Computed values

## pair of bare W(110) and, as its reference, amorphous SiO2 with 4.1 OH/nm², initial uptake of WCl5 after the inhibitor acetic acid (100 Pa; a full layer wherever it stays), precursor partial pressure 10 Pa
transition-state theory on r2SCAN+rVV10 (no better than guessing on published processes) results
remark: this method missed its lab check on sticking probabilities; first steps on ideal surfaces, not a film's selectivity; one patch of a glass that a learned potential made; the limits are for a further step that takes 1 s or no time; the slab has a lower form; this approach missed its lab check on selectivity; uptake on W(110) may be too low
lower bound on log10 of the ratio of uptake rates, W(110) to SiO2, at 250 °C: -22.2
upper bound for the uptake rate on W(110) relative to that on SiO2, as log10, at 250 °C: -14.2